First-principles data

RuAl(110) surface (Al/Ru-terminated) containing one Ru_Al defect at a depth of 4.2 Å; r2SCAN+rVV10 on rescaled rev-vdW-DF2 geometries (remark: the same calculation in rev-vdW-DF2 missed its lab check on pure metals; the slab may have a lower magnetic state; magnetic, but relaxed without spin); substitution energy (Ru taken from solid Ru, Al returned to solid Al) 2.34 eV
substitutional I on the Si site 4.6 Å below the Si/Ti-terminated C54-TiSi<sub>2</sub>(131) surface, unit cell with a < b < c; r2SCAN+rVV10 on rescaled rev-vdW-DF2 geometries (remark: the same calculation in rev-vdW-DF2 missed its lab check on pure metals); substitution energy (I taken from gaseous HI minus ½ H2, Si returned to solid Si) 2.35 eV